DFT results

1. AuCu3 in Pm-3m, No. 221, slip by 1/6[11-2] on (111), 2.09 Å between the planes across the cut, 3% out-of-plane compressive strain, constant-stress enthalpy including the work done against the normal load: DFT-r2SCAN length of the slip vector, b 1.524 Å
2. TiSi2 in Cmcm, slip by [100] on (010), between atomic planes 1.58 Å apart, axes a < c < b: DFT-r2SCAN length of the slip vector, b 3.527 Å
3. zinc telluride in F-43m, No. 216, slip by 1/2[1-10] on (110): DFT-r2SCAN length of the slip vector, b 4.324 Å
4. wolfram in Pm-3n, No. 223, slip by [100] on (011), d = 0.89 Å between the atomic planes on either side of the cut: DFT-r2SCAN length of the slip vector, b 5.054 Å
5. TiSi in Pnma, slip by [010] on (101), between atomic planes 1.02 Å apart, axes b < c < a: DFT-r2SCAN length of the slip vector, b 3.631 Å
6. GaAs in F-43m, slip by 1/6[11-2] on (111), in the glide set, under 2% compressive biaxial strain in the plane: DFT-r2SCAN length of the slip vector, b 2.268 Å
7. zinc monosulfide in F-43m, No. 216, slip by 1/2[110] on (001), d = 1.35 Å between the atomic planes on either side of the cut: DFT-r2SCAN length of the slip vector, b 3.812 Å
8. SiC in P63mc, slip by 1/3[-12-10] on (10-10), between atomic planes 0.89 Å apart, between its closer planes: DFT-r2SCAN length of the slip vector, b 3.075 Å
9. germanium in Fd-3m, No. 227, slip by 1/6[11-2] on (111), glide-set plane, p-type with a carrier density of 2×10²⁰ cm^-3: DFT-r2SCAN length of the slip vector, b 2.318 Å
10. indium monoarsenide in F-43m, No. 216, slip by 1/2[1-10] on (111), shuffle set, n = 10×10²⁰ cm⁻³: DFT-r2SCAN length of the slip vector, b 4.320 Å
11. AlIr in Pm-3m, No. 221, slip by 1/2[11-1] on (112): DFT-r2SCAN length of the slip vector, b 2.593 Å
12. osmium in P6_3/mmc, No. 194, slip by 1/3[-12-10] on (10-10): DFT-r2SCAN length of the slip vector, b 2.738 Å
13. zinc monoxide in P6_3mc, No. 186, slip by 1/3[1-100] on (0001), glide set, 3% compressive strain normal to the slip plane, including the work done against the constant normal stress: DFT-r2SCAN length of the slip vector, b 1.868 Å
14. platinum dialuminide in Fm-3m, No. 225, slip by 1/2[1-10] on (111), d = 1.71 Å between the atomic planes on either side of the cut: DFT-r2SCAN length of the slip vector, b 4.176 Å
15. ScN in Fm-3m, slip by 1/2[1-10] on (110): DFT-r2SCAN length of the slip vector, b 3.180 Å
16. indium monophosphide in F-43m, No. 216, slip by 1/6[11-2] on (111), glide-set plane, n-type with a carrier density of 2×10²⁰ cm^-3: DFT-r2SCAN length of the slip vector, b 2.412 Å